DFT results

[r2SCAN+rVV10] clean molybdenum (110) surface, reaction Hf(NMe2)4 → C8H23HfN4* + H* (by C-H scission; Hf(NMe2)4 = tetrakis(dimethylamido)hafnium) at a full inhibitor layer of acetic acid (bound by AcOH → C2H3O* + O* + ½ H2; 3.9 per nm²), less one molecule per cell,, 1.54 nm² supercell (remark: an unconfirmed saddle): atoms-in-molecules (AIM) charge of the reacting Mo atom at the transition state = 0.43 e, atoms-in-molecules (AIM) charge of the reacting C atom at the transition state = 0.15 e, atoms-in-molecules (AIM) charge of the reacting H atom at the transition state = -0.20 e